| Formula | Symmetry | Theory | Plasma frequency [eV] | Rms Fermi velocity [×10⁵ m/s] | Resistivity times mean free path [×10⁻¹⁶ Ω m²] | Lowest plasma frequency [eV] | Highest plasma frequency [eV] | Resistivity times mean free path along best axis [×10⁻¹⁶ Ω m²] |
|---|---|---|---|---|---|---|---|---|
| monoclinic Bi$_{2}$AgCuMg$_{2}$ | Pm | r²SCAN | 2.76 | 6.59 | 44.6 | 2.67 | 2.88 | 40.6 |
| orthorhombic Al$_{3}$Ni$_{2}$La | Cmcm | r²SCAN | 3.22 | 4.02 | 20.7 | 2.89 | 3.77 | 15.9 |